Simulation summary

With r2SCAN, we obtain for indium tantalate in Cmmm (uniaxial [100] strain of +2%) a longest distance from Ta to its first shell of neighbours of 2.017 Å and a mean transverse strain of -0.319 %.